Computed values

[RPBE//r2SCAN+rVV10] Br/Si(111), coverage 1.3 Br nm⁻², adsorbed on the clean 2×2 adatom/rest-atom reconstruction, 1.53 nm² cell (remark: r2SCAN+rVV10 missed its lab check on level shifts): E_vac(modified) − E_vac(unmodified), each relative to the potential deep in the slab = 0.15 eV
[r2SCAN+rVV10] Y₂O₃(111) (bixbyite phase, hydroxylated, 3.1 μ-OH/nm²) + 3.1 adsorbed HCl/nm², 1.94 nm² cell (remark: a rebuilt layer, which a real surface needn't reach): E_vac(modified) − E_vac(unmodified), each relative to the potential deep in the slab = 0.91 eV
[r2SCAN+rVV10] AlN(0001), with three F for every four top Al atoms, after adsorbing 4.0 HF per nm², 1.00 nm² cell (remark: a rebuilt layer, which a real surface needn't reach; the polar slab has an unscreened field): E_vac(modified) − E_vac(unmodified), each relative to the potential deep in the slab = 0.55 eV
[r2SCAN+rVV10] (112̄0) face of 4H-SiC, initially bare, after uptake of 3.7 S per square nanometre, 1.07 nm² cell (remark: this method missed its lab check on level shifts): E_vac(modified) − E_vac(unmodified), each relative to the potential deep in the slab = -0.02 eV
[HSE06//r2SCAN+rVV10] α-quartz SiO2(10-10) with 7.6 vicinal silanols per nm², after adsorbing 1.5 HF per nm², 1.31 nm² cell: E_vac(modified) − E_vac(unmodified), each relative to the potential deep in the slab = 0.05 eV
[rev-vdW-DF2//r2SCAN+rVV10] initially bare α-Al2O3(1-102), after replacing 6.6 O per nm² by S, 1.22 nm² cell (remark: a rebuilt layer, which a real surface needn't reach): E_vac(modified) − E_vac(unmodified), each relative to the potential deep in the slab = 1.39 eV
[rev-vdW-DF2//r2SCAN+rVV10] restructured clean β-Si₃N₄(0001) after a surface hydrogen uptake of 9.3 atoms nm⁻², 1.50 nm² cell (remark: a rebuilt layer, which a real surface needn't reach): E_vac(modified) − E_vac(unmodified), each relative to the potential deep in the slab = -1.15 eV
[r2SCAN+rVV10] initially clean TiO₂-terminated tetragonal SrTiO₃(001) slab with 5.0 HF per square nanometre adsorbed, 1.21 nm² cell (remark: a rebuilt layer, which a real surface needn't reach): E_vac(modified) − E_vac(unmodified), each relative to the potential deep in the slab = 0.38 eV
[RPBE//r2SCAN+rVV10] GaN(0001) at 3 F per 4 top-layer Ga, in which 2.9 N atoms per nm² have each been replaced by 3 F, 1.05 nm² cell (remark: a rebuilt layer, which a real surface needn't reach; the polar slab has an unscreened field): E_vac(modified) − E_vac(unmodified), each relative to the potential deep in the slab = 0.21 eV
[rev-vdW-DF2//r2SCAN+rVV10] O/Cl-Ge(111) (one Cl atop every surface Ge, 7.2 O per nm²), 1.25 nm² cell (remark: a rebuilt layer, which a real surface needn't reach; r2SCAN+rVV10 missed its lab check on level shifts): E_vac(modified) − E_vac(unmodified), each relative to the potential deep in the slab = 0.14 eV
[r2SCAN+rVV10] fluorinated anatase TiO₂(101) with 5.2 terminal and 5.2 bridge-bonded F/nm², after 2:1 F-for-O substitution at 5.2 O/nm², 1.16 nm² cell (remark: a rebuilt layer, which a real surface needn't reach): E_vac(modified) − E_vac(unmodified), each relative to the potential deep in the slab = 0.02 eV
[RPBE//r2SCAN+rVV10] initially bare rutile GeO2(110), after adsorbing 2.8 HBr per nm², 1.07 nm² cell (remark: sensitive to the slab's thickness): E_vac(modified) − E_vac(unmodified), each relative to the potential deep in the slab = -0.23 eV
[r2SCAN+rVV10] initially bare (110)-oriented GaAs after a surface uptake of 8.9 × 10¹⁴ HBr/cm², 1.35 nm² cell (remark: a rebuilt layer, which a real surface needn't reach; this method missed its lab check on level shifts): E_vac(modified) − E_vac(unmodified), each relative to the potential deep in the slab = 0.21 eV
[r2SCAN+rVV10] initially bare diamond(100), with symmetric dimers (2×1), after adsorbing 7.9 O per nm², 1.01 nm² cell (remark: a rebuilt layer, which a real surface needn't reach; r2SCAN+rVV10's magnetism here may be an artefact; this method missed its lab check on level shifts): E_vac(modified) − E_vac(unmodified), each relative to the potential deep in the slab = 1.90 eV
[r2SCAN+rVV10] initially bare Si₀.₅Ge₀.₅(100)-p(2×2) with buckled dimers after adsorption of 8.2 H per nm², 1.23 nm² cell (remark: a rebuilt layer, which a real surface needn't reach; one random arrangement of the alloy; this method missed its lab check on level shifts): E_vac(modified) − E_vac(unmodified), each relative to the potential deep in the slab = -0.31 eV